Computed values

Q: What does r2SCAN ΔSCF on r2SCAN+rVV10 geometries give for a P atom (in Cl2P; bonded to 2 Cl, and to O of the surface) of reacted PCl3 (split into Cl2P (on O) and HCl (with H from the slab, with no bond to the surface)) on hydroxylated alpha-phase Al₂O₃ (0001) with 15.3 × 10¹⁴ bridging OH groups per cm² (areal coverage of 0.73 per square nanometer) (remark: not checked against measurements; other products may be lower)?
A: The core-level P 2p3/2 binding-energy shift (relative to P bonded to 3 Cl in gaseous PCl3) is -2.69 eV, the initial-state part of the P 2p3/2 shift (relative to P bonded to 3 Cl in gaseous PCl3) is -1.71 eV and the final-state (screening) part of the P 2p3/2 shift (relative to P bonded to 3 Cl in gaseous PCl3) is -0.98 eV.

Task: estimate the HSE06 ΔSCF on r2SCAN+rVV10 geometries result for a P atom (in a molecule with no bond to the surface; bonded to 3 O and C) of intact adsorbed BuPO3H2 on (101) face of alpha-cristobalite SiO₂ carrying 4.9 hydroxyls per square nanometre as single silanols (areal coverage of 0.61 per square nanometer) (remark: not checked against measurements).
Answer: core-level P 2p3/2 binding-energy shift (relative to P bonded to 3 O and C in gaseous BuPO3H2) -0.01 eV

Q: What does PBEsol ΔSCF on r2SCAN+rVV10 geometries give for a P atom (bonded to 4 Mo of the surface) of reacted PCl3 (split into P (on Mo) and 3 × Cl (on Mo)) on clean Mo(110) surface (areal coverage of 0.89 per square nanometer) (remark: not checked against measurements; other products may be lower)?
A: The core-level P 2p3/2 binding-energy shift (relative to P bonded to 3 Cl in gaseous PCl3, after adding the adsorbate-free surface's work function) is -6.77 eV.